Simulation summary

ZnLiRbO2 in I-4m2, (100) slab, 3.5 Å thick film
functional: HISS
conduction band minimum below the vacuum level: 1.6 eV

K2AuAgO4 in Amm2, (010) surface, 10.7 Å film
functional: GGA-PBEsol
conduction band minimum below the vacuum level: 3.8 eV